Calculated properties

r²SCAN predicts that ZrRu₂Au [P4/mmm] has a volume per atom of 15.9 Å³/atom.
r2SCAN+U gives Fe₁₃Ti₇O₃₀ [P1] a volume per atom of 10.5 Å³/atom.